Simulation summary

WC gives rhombohedral ZrCu3NiGa [R3m, #160] (remark: doubtful: it includes the strain energy of another functional's geometry) an energy of mixing from ZrNi4Ga and ZrCu4Ga in the F-43m structure of -40.65 meV/atom.
SOGGA gives orthorhombic ZrCu2Ni2Ga [Imm2, #44] (remark: doubtful: the cell and its end members may not have kept one structure) an energy of mixing from ZrNi4Ga and ZrCu4Ga in the F-43m structure of -18.43 meV/atom.